Calculated properties

reaction of adsorbed cyclo[C(CHCH3)CHCHCHCHCH] with adsorbed O to adsorbed cyclo[C(CHCH2)CHCHCHCHCH] and OH on Ru(10-11); r2SCAN+rVV10//rev-vdW-DF2 (remark: not checked against measurements); reaction energy (each species adsorbed separately): -0.06 eV
NH3* + F* → NH2* + HF* on W(110); RPBE//rev-vdW-DF2 (remark: not checked against measurements); reaction energy (each species adsorbed separately): 0.73 eV
CH3C(O)O* + O* → CH2C(O)O* + OH* on Ni(111); rev-vdW-DF2 (remark: not checked against measurements); reaction energy (each species adsorbed separately): 0.79 eV
reaction MoH(Cp)* → Mo(Cp)* + H* on Si-terminated tetragonal MoSi2(112); r2SCAN+rVV10//rev-vdW-DF2 (remark: this method puts whole depositions too far uphill); reaction energy (each species adsorbed separately): -0.91 eV
reaction Mo(CH2CHCH2)Cp(CO)2* + H* → MoCp(CO)2* + CH3CHCH2* on Mo(321); RPBE//rev-vdW-DF2 (remark: this method puts whole depositions too far uphill); reaction energy (each species adsorbed separately): -0.87 eV
WF5* → WF4* + F* on the Si-terminated tetragonal WSi2(112) surface; RPBE//rev-vdW-DF2 (remark: this method puts whole depositions too far uphill); reaction energy (each species adsorbed separately): -0.89 eV
Ta(NH3)Br3* decomposition to TaBr3* and NH3* over the N-terminated (10-11) facet of epsilon-TaN; r2SCAN+rVV10//rev-vdW-DF2 (remark: this method puts whole depositions too far uphill); reaction energy (each species adsorbed separately): -0.48 eV
Nb(110) with a terrace Cl density of 4.9 per nm², etch step *NbOCl + *Cl → NbOCl2(g) (the Nb is an adatom, and takes Cl from the terrace), 1.23 nm² cell; r2SCAN+rVV10 (remark: not checked against measurements; the open-shell product is less sure); reaction energy (to the separated products): 5.36 eV; desorption energy of the gaseous product: 4.94 eV; desorption energy of the gaseous product (from its lowest adsorbed form found): 5.16 eV
dissociation of Al(N(CH3)2)3Cl* into Al(N(CH3)2)2Cl* and N(CH3)2* on Al/Ir-terminated IrAl(110); r2SCAN+rVV10//rev-vdW-DF2 (remark: this method puts whole depositions too far uphill); reaction energy (each species adsorbed separately): -0.49 eV
Ti(NH3)F2* → Ti(NH2)F2* + H* on N/Ti-terminated TiN(100); RPBE//rev-vdW-DF2 (remark: this method puts whole depositions too far uphill); reaction energy (each species adsorbed separately): 0.06 eV
elementary step CH3CH* → CH2CH* + H* over the silicon-terminated (021) facet of C49-phase TiSi2 (axis convention a < c < b); r2SCAN+rVV10//rev-vdW-DF2 (remark: not checked against measurements); reaction energy (each species adsorbed separately): -0.23 eV
the reaction H2* → 2 H* on Ir(111) precovered with 3.1 acac per nm², 1.61 nm² cell, acac: acetylacetonate; r2SCAN+rVV10//rev-vdW-DF2 (remark: not checked against measurements; an adsorbed state may be short-lived; only a state on top of the layer, and a chemisorbed one may have been missed; it may split as it lands; the layer rearranges into a lower form than its reference; the layer has a lower arrangement that the search missed; the search may have missed a lower arrangement of the layer); reaction energy (each species adsorbed separately): -0.85 eV
the reaction NHN* → N2* + H* on Cu(111); RPBE//rev-vdW-DF2 (remark: not checked against measurements); reaction energy (each species adsorbed separately): -1.84 eV
amorphous SiO2 with 4.1×10¹⁴ OH/cm², reaction OH* + imidazole → N2C3H3* + H2O, 1.45 nm² cell; rev-vdW-DF2//r2SCAN+rVV10 (remark: not checked against measurements; one patch of a glass that a learned potential made; the reference surface relaxed to a lower form; the slab has a lower form); reaction energy (from the separated reactants to the adsorbed products): 0.52 eV; reaction energy (from the separated reactants to the separated products): 0.75 eV; reaction energy (from the separated reactants to the separated products, with the surface annealed): 0.51 eV; desorption energy of the gaseous product: 0.23 eV
the reaction HN(CH3)2* → N(CH3)2* + H* on Si-terminated Mo5Si3(110); optB88-vdW//rev-vdW-DF2 (remark: not checked against measurements); reaction energy (each species adsorbed separately): -0.77 eV
amorphous Ta2O5 with 4.7×10¹⁴ OH/cm², reaction O-H* + Ru(tmm)(CO)3 → O-Ru(CO)3(tmm·H)* (Ru(tmm)(CO)3 = tricarbonyl(trimethylenemethane)ruthenium), 1.27 nm² cell; rev-vdW-DF2//r2SCAN+rVV10 (remark: not checked against measurements; one patch of a glass that a learned potential made; the slab has a lower form); reaction energy (from the separated reactants to the adsorbed products): -0.68 eV
reaction NH* → H* + N* on Al/Ni-terminated NiAl(110) precovered with 10.7 O per nm², 0.94 nm² cell; rev-vdW-DF2 (remark: not checked against measurements; the surface itself rearranges; the layer rearranges into a higher form than its reference, and a lower one may exist); reaction energy (each species adsorbed separately): 0.05 eV
the reaction 2 NH* → NH2* + N* on Mo/N-terminated β-Mo2N(001); RPBE//rev-vdW-DF2 (remark: not checked against measurements); reaction energy (each species adsorbed separately): 0.10 eV
germanium (100) surface, 2×1 dimer reconstruction, with one hydrogen atom on each dimer atom, reaction Ge-H* + SiMe3(NMe2) → Ge-NMe2* + SiHMe3 (SiMe3(NMe2) = (dimethylamino)trimethylsilane), 1.28 nm² cell; rev-vdW-DF2//r2SCAN+rVV10 (remark: not checked against measurements); reaction energy (from the separated reactants to the adsorbed products): 0.11 eV; reaction energy (from the separated reactants to the separated products): 0.31 eV; desorption energy of the gaseous product: 0.20 eV
*NH2N → *NH2 + *N over Rh(211); RPBE//rev-vdW-DF2 (remark: not checked against measurements); reaction energy (each species adsorbed separately): -1.57 eV
the reaction Si3H8* + I* → SiH3SiH2SiH2* + HI* on Sc/Si-terminated ScSi(010) (axes c < a < b); rev-vdW-DF2 (remark: not checked against measurements; the program warned about an electronic state); reaction energy (each species adsorbed separately): 2.18 eV
a-GeS2, reaction Ge-S + HF → Ge-F + H-S of one molecule with one Ge-S bond, at one 2.27 Å bond picked as typical, with the attacked Ge bonded to 4 S, and the leaving S to 2 Ge at an angle of 82° to the bond; rev-vdW-DF2 on r2SCAN+rVV10 geometries (remark: the same calculation in r2SCAN+rVV10 missed its lab check on reaction energies; a learned potential made the glass); reaction energy (from the free gas and the empty glass, negative if favourable): -0.16 eV
dissociation of adsorbed SiBrI into SiI* and Br* on Si-terminated TaSi2(10-12); RPBE//rev-vdW-DF2 (remark: not checked against measurements); reaction energy (each species adsorbed separately): -0.76 eV
a-SiCN:H (39 at.% H, Si36N22C28H54), reaction Si-CH3 + NH3 → Si-NH2 + CH4 of one molecule with one Si-CH3 bond, at one 1.87 Å bond picked as typical, with the attacked Si bonded to 2 N and 2 C, and the leaving C to 3 H and 1 Si at angles of 107°, 111° and 115° to the bond; PBE0-D3(BJ) on r2SCAN+rVV10 geometries (remark: the same calculation in r2SCAN+rVV10 missed its lab check on reaction energies; the glass is a bond-switching model); reaction energy (from the free gas and the empty glass, with the by-product removed to the gas, negative if favourable): -0.65 eV